When a defect pair of Mg substituting for Ga and Mn substituting for Ga in wurtzite GaN (P63mc, #186) (charge 0, spin 3/2, about Cs symmetry, nucleus: Ga with 4 N at 1.94 to 1.95 Å, 3.22 Å from the atom with the most spin, mean of 2 alike) is calculated with PBEsol on HSE06 geometries (remark: the isotropic part lacks core polarization), the isotropic ⁶⁹Ga hyperfine coupling a is 25.6 MHz and the axial ⁶⁹Ga hyperfine coupling b (A∥ = a + 2b) is 1.92 MHz.